DFT results

PBEsol predicts that Y$_{4}$Ni$_{3}$Al (#25) (compare: elements) has a band gap in PBEsol of 0.00 eV.